{"compound": "cubic Fe4YZr", "space_group": "F-43m", "system": "(100) slab", "method": "DFT (r2SCAN)", "workfunction [eV]": 3.54}
{"compound": "tetragonal Al2CoMn", "space_group": "I4/mmm", "system": "(111) slab", "method": "DFT (r2SCAN)", "workfunction [eV]": 4.25}